Simulation summary

With DFT-r2SCAN, we obtain for trigonal SrCaCu2Si2 (space group P-3m1) a quadrupole coupling size (Ca) of 1.17 MHz, a highest NQR line (Ca) of 0.251 MHz, a field gradient Vzz (Cu) of 2.77 ×10²¹ V/m², a field gradient's asymmetry (Cu) of 0.00, a quadrupole coupling size (Cu) of 14.7 MHz and a highest NQR line (Cu) of 7.36 MHz.
With DFT-r2SCAN, we obtain for tetragonal LaCo2B2C (space group I4/mmm) a quadrupole coupling size (Co) of 49.3 MHz, a highest NQR line (Co) of 10.6 MHz, a field gradient Vzz (B) of -1.10 ×10²¹ V/m², a field gradient's asymmetry (B) of 0.00, a quadrupole coupling size (B) of 1.08 MHz and a highest NQR line (B) of 0.538 MHz.